Computed values

r²SCAN+rVV10 predicts that the etch step (*Ge)GeH3 + H2O(g) → *GeH + GeH3(OH)(g) (H2O breaking the last Ge-Ge back bond) on Ge(111):H (1 H per top Ge) (1.25 nm² cell) has a Ge-O distance at the transition state (a bond that the reaction forms) of 2.02 Å, a Ge-H distance at the transition state (a bond that the reaction forms) of 2.25 Å, an oxygen–hydrogen separation in the transition state for the bond that breaks of 1.01 Å and a TS bond distance of the Ge–Ge bond cleaved in the reaction of 3.14 Å.